Computed values

Compound & Space group & System & Theory & Remark & Result \\
\hline
PbZnTe2 & R3m & +2% biaxial strain in the (0001) plane & rSCAN & - & effective mass of electrons 0.19 m₀ \\
InBi$_2$S$_4$ & #55 & - & MACE-MPA-0 (machine-learned potential) & doubtful: it relaxed to a cell whose proportions differ from the given one's by over 8% & G$_{VRH}$ 8.23 GPa; Young's modulus E in the Hill approximation 19.70 GPa; Hill-averaged Poisson ratio 0.197; speed of sound (longitudinal, polycrystalline) 1.932 km/s; transverse sound velocity v$_t$ of the polycrystalline aggregate 1.187 km/s; elastic Debye temperature θ$_D$ 130.2 K \\
ZrNbCu2Sn4 & Cm & - & PBEsol & - & mean density of states in a window of roughly ±0.4 eV centred on E$_F$ 0.336 states/eV per atom; highest Γ-point phonon frequency of the simulation cell 223.1 cm^-1; ΔE vs. P4mm order -2.605 meV atom⁻¹ \\
RbKZnSe & #216 & - & PBEsol & - & lowest zone-center optical phonon frequency (negative if imaginary) 45.96 cm^-1 \\
Fe2Ru9Au & P4/mmm & - & SCAN & doubtful: it includes the strain energy of another functional's geometry & formation energy 0.25 eV per atom \\
PtRuGeSi & #6 & - & SevenNet-0 (machine-learned potential) & doubtful: it relaxed to a cell whose proportions differ from the given one's by over 8%; without LO-TO splitting & highest Γ-point phonon frequency 341 cm^-1 \\
ZrNi$_2$Si$_2$ & #139 & +4.5% shear strain between [100] and [001] & LDA & - & mean density of states in a window of roughly ±0.2 eV centred on E$_F$ 0.580 states/eV per atom \\
Zr$_2$AuZn$_3$ & #166 & - & SOGGA11 & - & formation energy -0.33 eV per atom \\
Co$_6$NiTa$_2$V$_2$ & #156 & -4.5% biaxial strain in the (0001) plane & r2SCAN+rVV10 & - & mean density of states in a window of roughly ±0.4 eV centred on E$_F$ 0.737 states/eV per atom; strain-induced change in total energy 82.37 meV atom⁻¹; mean biaxial stress (tension positive) -24.94 GPa \\
K$_2$SrTa$_2$O$_7$ & #139 & - & r2SCAN+rVV10 & - & calculated E$_g$^dir 3.063 eV \\
SbInF$_6$ & #148 & - & r²SCAN & - & a-axis lattice constant 5.392 Å; c 15.24 Å; theoretical density 4.553 g cm⁻³; mean distance to the closest neighbouring atom 2.103 Å; min. F–1NN distance 2.090 Å; distance from fluorine to the furthest atom in its first coordination sphere 2.190 Å \\
O1-nickel(IV) oxide & #164 & started as P-3m1 & rev-vdW-DF2 & - & calculated band gap E$_g$ 0.73 eV \\